DFT results

Al-terminated NiAl(100) with one Ni atom 1.4 Å below the surface replaced by Si; rev-vdW-DF2 (remark: metastable, as the impurity lies over 1 eV lower away from the site); Si height above the topmost atoms of the clean surface -1.52 angstrom; distance of Si from the ideal lattice position 0.26 angstrom; distance between Si and the closest Al atom 2.49 angstrom; distance between Si and the closest Ni atom 2.56 angstrom; Bader charge on Si -1.51 e; maximum atomic displacement d_max in the host 0.30 angstrom